Q: What does r²SCAN give for Sc2FeAl8 (P4/mmm)?
A: The calculated energy band gap is 0.00 eV.

Q: What does HSE06 give for Ba6BiAs2P (P21/c)?
A: The calculated energy band gap is 1.21 eV.

Task: estimate the r²SCAN result for double perovskite Ca3TeO6.
Answer: calculated energy band gap 4.35 eV

Task: estimate the HSE06 result for CaV2(PO4)2 (C2/c).
Answer: calculated energy band gap 3.01 eV